DFT results

abstraction MoOCl4(g) + CH3(g) → MoOCl3(g) + CH3Cl(g) / transition-state theory with Eckart tunneling on CCSD(T)//ωB97X-D3(BJ) (remark: not checked against measurements; overstated, as the saddle lies below the reactants; its basis overbinds saddles with such heavy atoms, so the barrier is probably too low) / log10 of the high-pressure-limit rate constant (cm³ molecule⁻¹ s⁻¹) at 100 °C -12.1 / log10 of the high-pressure-limit rate constant (cm³ molecule⁻¹ s⁻¹) at 200 °C -12.0 / log10 of the high-pressure-limit rate constant (cm³ molecule⁻¹ s⁻¹) at 300 °C -11.9 / log10 of the high-pressure-limit rate constant (cm³ molecule⁻¹ s⁻¹) at 400 °C -11.8
homogeneous gas reaction in which Pt(CH2CHCH2)2 oxidatively adds Si2H6 to afford Pt(CH2CHCH2)2(SiH3)2 / transition-state theory with Eckart tunneling on PBE0-D3(BJ)//ωB97X-D3(BJ) (remark: the same calculation in ωB97M-V missed its lab check on rates; may be far slower at low pressure) / log10 of the high-pressure-limit rate constant (cm³ molecule⁻¹ s⁻¹) at 100 °C -20.3 / log10 of the high-pressure-limit rate constant (cm³ molecule⁻¹ s⁻¹) at 200 °C -19.1 / log10 of the high-pressure-limit rate constant (cm³ molecule⁻¹ s⁻¹) at 300 °C -18.3 / log10 of the high-pressure-limit rate constant (cm³ molecule⁻¹ s⁻¹) at 400 °C -17.7
protonolysis reaction Al(CH3)2Cl(g) + HCOOH(g) → Al(HCOO)(CH3)2(g) + HCl(g) / transition-state theory with Eckart tunneling on CCSD(T)//ωB97X-D3(BJ) (remark: the same calculation in ωB97M-V missed its lab check on rates; overstated, as the saddle lies below the reactants) / log10 of the high-pressure-limit rate constant (cm³ molecule⁻¹ s⁻¹) at 100 °C -12.4 / log10 of the high-pressure-limit rate constant (cm³ molecule⁻¹ s⁻¹) at 200 °C -12.8 / log10 of the high-pressure-limit rate constant (cm³ molecule⁻¹ s⁻¹) at 300 °C -12.9 / log10 of the high-pressure-limit rate constant (cm³ molecule⁻¹ s⁻¹) at 400 °C -13.0
gas-phase ligand exchange NbH3Cp2 + SiH3N(CH3)2 → NbH2(N(CH3)2)Cp2 + SiH4 / transition-state theory with Eckart tunneling on r²SCAN-D4//ωB97X-D3(BJ) (remark: not checked against measurements) / log10 of the high-pressure-limit rate constant (cm³ molecule⁻¹ s⁻¹) at 100 °C -37.7 / log10 of the high-pressure-limit rate constant (cm³ molecule⁻¹ s⁻¹) at 200 °C -33.2 / log10 of the high-pressure-limit rate constant (cm³ molecule⁻¹ s⁻¹) at 300 °C -30.3 / log10 of the high-pressure-limit rate constant (cm³ molecule⁻¹ s⁻¹) at 400 °C -28.2
gas-phase protolysis Pt(CH3)2(cod) + N2H4 → Pt(NH2NH)(CH3)(cod) + CH4, cod: 1,5-cyclooctadiene / transition-state theory with Eckart tunneling on PBE0-D3(BJ)//ωB97X-D3(BJ) (remark: the same calculation in ωB97M-V missed its lab check on rates) / log10 of the high-pressure-limit rate constant (cm³ molecule⁻¹ s⁻¹) at 100 °C -33.6 / log10 of the high-pressure-limit rate constant (cm³ molecule⁻¹ s⁻¹) at 200 °C -29.8 / log10 of the high-pressure-limit rate constant (cm³ molecule⁻¹ s⁻¹) at 300 °C -27.3 / log10 of the high-pressure-limit rate constant (cm³ molecule⁻¹ s⁻¹) at 400 °C -25.4
bimolecular gas-phase exchange VOCl3 + Al(CH3)3 → VO(CH3)Cl2 + Al(CH3)2Cl / transition-state theory with Eckart tunneling on PW6B95-D3(BJ)//ωB97X-D3(BJ) (remark: not checked against measurements; overstated, as the saddle lies below the reactants) / log10 of the high-pressure-limit rate constant (cm³ molecule⁻¹ s⁻¹) at 100 °C -11.3 / log10 of the high-pressure-limit rate constant (cm³ molecule⁻¹ s⁻¹) at 200 °C -12.2 / log10 of the high-pressure-limit rate constant (cm³ molecule⁻¹ s⁻¹) at 300 °C -12.8 / log10 of the high-pressure-limit rate constant (cm³ molecule⁻¹ s⁻¹) at 400 °C -13.1
gas-phase reaction Hf(CH3O)(MeCp)2(CH3) + B(OH)(OSiH3)2 → Hf(OB(OSiH3)2)(CH3O)(MeCp)(CH3) + MeCpH, second reactant: a molecular model of boron's hydroxyl; surface modeled: silica; MeCpH: 1-methylcyclopentadiene / transition-state theory with Eckart tunneling on r²SCAN-D4//ωB97X-D3(BJ) (remark: not checked against measurements; part of the path wasn't followed, so the barrier may be higher) / log10 of the high-pressure-limit rate constant (cm³ molecule⁻¹ s⁻¹) at 100 °C -23.2 / log10 of the high-pressure-limit rate constant (cm³ molecule⁻¹ s⁻¹) at 200 °C -22.0 / log10 of the high-pressure-limit rate constant (cm³ molecule⁻¹ s⁻¹) at 300 °C -21.1 / log10 of the high-pressure-limit rate constant (cm³ molecule⁻¹ s⁻¹) at 400 °C -20.4
bimolecular gas-phase exchange MoF6 + SiH2I2 → MoF5I + SiH2FI / transition-state theory with Eckart tunneling on r²SCAN-D4//ωB97X-D3(BJ) (remark: not checked against measurements) / log10 of the high-pressure-limit rate constant (cm³ molecule⁻¹ s⁻¹) at 100 °C -28.1 / log10 of the high-pressure-limit rate constant (cm³ molecule⁻¹ s⁻¹) at 200 °C -25.3 / log10 of the high-pressure-limit rate constant (cm³ molecule⁻¹ s⁻¹) at 300 °C -23.5 / log10 of the high-pressure-limit rate constant (cm³ molecule⁻¹ s⁻¹) at 400 °C -22.2
gas-phase protolysis IrCp(CO)2 + HI → IrI(CO)2 + CpH / transition-state theory with Eckart tunneling on ωB97M-V//ωB97X-D3(BJ) (remark: this method missed its lab check on rates) / log10 of the high-pressure-limit rate constant (cm³ molecule⁻¹ s⁻¹) at 100 °C -29.9 / log10 of the high-pressure-limit rate constant (cm³ molecule⁻¹ s⁻¹) at 200 °C -26.5 / log10 of the high-pressure-limit rate constant (cm³ molecule⁻¹ s⁻¹) at 300 °C -24.3 / log10 of the high-pressure-limit rate constant (cm³ molecule⁻¹ s⁻¹) at 400 °C -22.7
the gas-phase ligand exchange Mo(CH2CHCH2)Cp(CO)2 + AlCl3 → Mo(CH2CHCH2)Cl(CO)2 + AlCpCl2 / transition-state theory with Eckart tunneling on PW6B95-D3(BJ)//ωB97X-D3(BJ) (remark: not checked against measurements; in ωB97M-V at 300 °C it's limited by the products' separation, so only an upper bound) / log10 of the high-pressure-limit rate constant (cm³ molecule⁻¹ s⁻¹) at 100 °C -29.7 / log10 of the high-pressure-limit rate constant (cm³ molecule⁻¹ s⁻¹) at 200 °C -25.0 / log10 of the high-pressure-limit rate constant (cm³ molecule⁻¹ s⁻¹) at 300 °C -21.9 / log10 of the high-pressure-limit rate constant (cm³ molecule⁻¹ s⁻¹) at 400 °C -19.8
RuO4 + HCHO → RuO2(HCOO)(OH) (addition, gas phase) / transition-state theory with Eckart tunneling on PBE0-D3(BJ)//ωB97X-D3(BJ) (remark: not checked against measurements; spin-contaminated; part of the path wasn't followed, so the barrier may be higher; may be far slower at low pressure) / log10 of the high-pressure-limit rate constant (cm³ molecule⁻¹ s⁻¹) at 100 °C -16.6 / log10 of the high-pressure-limit rate constant (cm³ molecule⁻¹ s⁻¹) at 200 °C -15.7 / log10 of the high-pressure-limit rate constant (cm³ molecule⁻¹ s⁻¹) at 300 °C -15.1 / log10 of the high-pressure-limit rate constant (cm³ molecule⁻¹ s⁻¹) at 400 °C -14.7
bimolecular gas-phase exchange NbCl5 + SiH(CH3)3 → NbHCl4 + SiCl(CH3)3 / transition-state theory with Eckart tunneling on ωB97M-V//ωB97X-D3(BJ) (remark: not checked against measurements) / log10 of the high-pressure-limit rate constant (cm³ molecule⁻¹ s⁻¹) at 100 °C -20.7 / log10 of the high-pressure-limit rate constant (cm³ molecule⁻¹ s⁻¹) at 200 °C -19.5 / log10 of the high-pressure-limit rate constant (cm³ molecule⁻¹ s⁻¹) at 300 °C -18.6 / log10 of the high-pressure-limit rate constant (cm³ molecule⁻¹ s⁻¹) at 400 °C -18.0